crystal & system & method & remark & defect-induced initial-state O 1s binding-energy shift for one atom 3.6 Å from the defect center (lower-valued of 2 site types at that distance) [eV] & initial-state O 1s BE shift due to the defect for the atom with the higher of 2 distinct values 3.6 Å from its center [eV] & defect-induced Si 2p BE shift in the initial-state approximation (one atom, 3.6 Å from the defect center) [eV] \\
\hline
SiO2-on-silicon system with (111) substrate orientation & interstitial H (charge -1; 0.5 Å into the amorphous SiO2 from the interface; nearest its centre are H at 0.0 Å, Si at 1.5 Å and O at 2.3 Å) in a stack & PBEsol on HSE06 geometries & atoms' shifts narrowly missed their lab check; one small model of the interface & -0.47 & -0.33 & -0.34 \\